Compound & System & Functional & Remark & Initial-state part of the O 1s shift (relative to O bonded to H and C in gaseous Hhfac) [eV] \\
\hline
amorphous Si$_3$N$_4$ bearing 4.3 NH$_2$ groups and 4.3 NH groups per square nanometer & O atom (in a molecule with no bond to the surface; bonded to H and C; donating an H bond to O) of intact adsorbed hexafluoroacetylacetone (enol), surface coverage 0.86 nm⁻² & r2SCAN ΔSCF on r2SCAN+rVV10 geometries & not checked against measurements; one small patch, and a learned potential made the glass; the surface is metastable, as it has a lower form; at best metastable, as a reacted form is lower & -0.48 \\